First-principles data

| compound | system | functional | remark | result |
|---|---|---|---|---|
| rutile TiO2 | (110) film strained 50% of the way to the lattice of RhO2, space group Cmm2, the ideal rutile cell's axes a ≤ b | GGA-PBEsol | not checked against measurements | lattice parameter a 4.548 Å; lattice parameter b 4.548 Å; lattice parameter c 3.009 Å; volume per f.u. 31.13 Å^3; largest deviation of α, β or γ from 90° 0.5 degrees |
| polar orthorhombic (Pca21) Hf0.5Zr0.5O2 with Mg on 9.38% of the cation sites and compensating vacancies on 4.69% of the O sites | stress-free, one quasi-random Zr15Hf14Mg3O61 cell | r²SCAN+rVV10 | not checked against measurements | lattice parameter a 5.200 Å; lattice constant b 5.044 Å; lattice constant c 5.069 Å |